DFT results

Formula & Space group & Functional & Enthalpy of formation [eV per atom] \\
\hline
Rb$_{4}$PtCrSe$_{4}$ & P2$_{1}$, monoclinic & PBE & -0.83 \\
CsAs$_{3}$O$_{4}$Cl$_{2}$ & P1, triclinic & r2SCANh & -1.40 \\